Calculated properties

Q: What does r2SCAN give for tetragonal BaBiClMg (P4/nmm) (1.5 GPa)?
A: The density of states N(E) averaged over approximately E_F ± 0.2 eV is 0.236 states/eV per atom.

Q: What does PBE give for cubic Ir3NZn (Pm-3m)?
A: The density of states N(E) averaged over approximately E_F ± 0.2 eV is 0.786 states/eV per atom.

Task: estimate the rVV10 result for hexagonal NbS4W (P-6m2) (fixed NbWSe4 cell).
Answer: density of states N(E) averaged over approximately E_F ± 0.2 eV 0.520 states/eV per atom, polycrystalline shear modulus in the Voigt-Reuss-Hill approximation 19.06 GPa, Hill Young's modulus E_H 44.99 GPa, elastic tensor component C11 137.0 GPa, elastic tensor component C12 39.80 GPa and elastic tensor component C13 -3.55 GPa

Task: estimate the PBE result for orthorhombic ordered W0.5Mo0.5CoAl2 (Pmm2) (+0.5% (001) biaxial strain) (remark: not the ground state).
Answer: density of states N(E) averaged over approximately E_F ± 0.2 eV 0.812 states/eV per atom, spin polarization P close to the Fermi level 5.57 %, maximum site-projected spin moment 1.023 Bohr magnetons, energy relative to the unstrained structure 0.581 meV atom⁻¹ and avg. in-plane stress (+ = tension) 1.276 GPa

Q: What does PBEsol give for cubic Bi (Fm-3m) (remark: doubtful)?
A: The density of states N(E) averaged over approximately E_F ± 0.2 eV is 0.717 states/eV per atom.

Task: estimate the PBE result for orthorhombic AuInMg2 (Pmm2) (-2% (010) biaxial strain).
Answer: density of states N(E) averaged over approximately E_F ± 0.2 eV 0.315 states/eV per atom, ⟨v_F⟩ 9.917 10⁵ m/s and avg. in-plane stress (+ = tension) -1.536 GPa

Q: What does PW91 give for Rb (Im-3m)?
A: The density of states N(E) averaged over approximately E_F ± 0.2 eV is 0.906 states/eV per atom and the ⟨v_F⟩ is 7.287 10⁵ m/s.

Task: estimate the PBEsol result for Ta3Nb2C5 (C2/m) (+2% biaxial strain in the (001) plane, other dimensions held).
Answer: density of states N(E) averaged over approximately E_F ± 0.2 eV 0.341 states/eV per atom, energy relative to the unstrained structure 21.35 meV atom⁻¹ and avg. in-plane stress (+ = tension) 14.98 GPa